First-principles data

Compound & Symmetry & Case & Functional & Result \\
\hline
FePtPdNi & I$\bar{4}$m2 & (100) slab, 3.8 Å film & HSE06 & density of states within about 0.2 eV of the Fermi level 0.360 states/eV per atom; spin polarisation near the Fermi level -29.86 %; largest spin moment on one atom 3.681 μB \\
Ir4Zn5 & I4/mmm & (110) surface, 16.9 Å film & HSE06 & density of states within about 0.2 eV of the Fermi level 0.485 states/eV per atom \\